LAK + Landauer transport gives the [1-210](10-13) symmetric tilt GB (tilt axis, then GB plane) in hcp Ru (remark: the same calculation in r2SCAN missed its lab check) a Sharvin-corrected specific resistance of 0.318 fΩ m², a mean electron reflection probability of 35.9 % and a G/A (Landauer) of 1.130 ×10¹⁵ S/m².
PBE0-D3(BJ)/SMD//B3LYP-D4 gives the aqueous cleavage of the Si-N bond of Si(CH3)(OH)2-NHSiH3 (a cluster model of SiCN) by HF (3 further explicit waters, etchant at 1 mol/L, associative path) (remark: this method missed its lab check) a free energy of the pre-reaction complex with respect to the isolated reactants at 25 °C of 24.1 kJ/mol, an activation free energy from the separated reactants to the first transition state (Si–F bond formation) at 25 °C of 52.7 kJ/mol, a free energy of the adduct intermediate relative to the isolated reactants at 25 °C of 2.7 kJ/mol, a Gibbs free energy of TS2 (Si–N bond cleavage) relative to the separated reactants at 25 °C of 10.1 kJ/mol and a Gibbs energy ΔG of the post-reactive complex relative to the reactants at infinite separation (25 °C) of -35.0 kJ/mol.
ωB97M-V//ωB97X-D3(BJ) gives the gas-phase dissociative ionization e⁻ + CoF2(NH2) → CoF2 + NH2⁺ + 2 e⁻ (remark: not checked against measurements) an Eth (thermochemical, 0 K) of 12.62 eV.
RPBE gives the superlattice intrinsic stacking fault on (1 1 1) with displacement vector 1/3[-1 -1 2] in L12 Al3Sc (remark: not checked against measurements) a stacking fault energy of 0.198 J/m².
binary-encounter-Bethe (BEB) theory on Hartree-Fock orbitals with an ωB97M-V threshold gives gaseous YH(NHMe)2 (name: hydridobis(methylamido)yttrium) (remark: not checked against measurements; Hartree-Fock's electronic state may differ from DFT's) a total electron-impact ionization cross section Q_ion(10 eV) of 0.488 Å², a total electron-impact ionization cross section Q_ion(12 eV) of 1.58 Å², a total electron-impact ionization cross section Q_ion(15 eV) of 3.44 Å², a total electron-impact ionization cross section Q_ion(20 eV) of 6.87 Å², a total electron-impact ionization cross section Q_ion(30 eV) of 11.4 Å² and a total electron-impact ionization cross section Q_ion(50 eV) of 15.1 Å².
r2SCAN-D4//ωB97X-D3(BJ) predicts that the gas-phase ion-pair formation e⁻ + B(CF3) → B⁺ + CF3⁻ + e⁻ (remark: not checked against measurements) has an Eth (thermochemical, 0 K) of 10.30 eV.
r2SCAN+rVV10 gives the band of the antisymmetric N-C stretch of CH3 bonded to N (mixed with the bend of OH bonded to two Al; rock of CH3 bonded to N; one mode per cell) at the reacting site after the step O-H* + SiMe2(NMe2)2 → O-SiMe2(NMe2)* + HNMe2 on hydroxylated α-Al2O3(0001) with a bridging OH density of 15.3 nm⁻² (1.4 nm² cell) (remark: the product may have lower forms) an average length of the stretching bonds of 1.456 Å, an axial component of the bond's Cartesian interatomic force constant of 20.2 eV/Å² and a weight of the assigned motion in the band of 30 %.
r2SCAN+rVV10 gives the etch step Cl2(g) → 2 Cl (each on 3 Ta) (Cl2 breaking its Cl-Cl bond) on bare θ-TaN(0001), ending in Ta (0.89 nm² cell) (remark: not checked against measurements; its electronic state is in doubt; the surface is metastable, as it has a lower form) a ΔE_rxn (separated reactants → product) of -7.59 eV.